Q: What does r2SCAN give for orthorhombic rubidium tantalate (space group Cmmm) (remark: doubtful)?
A: The directionally averaged hole effective mass (harmonic mean) is 2.195 m₀.

Task: estimate the SevenNet-0 (machine-learned potential) result for tetragonal Nb-Ni-In compound NbNi2In (space group P4/mmm).
Answer: lowest q = 0 optical phonon frequency ν_opt (minus sign if imaginary) 88.82 cm^-1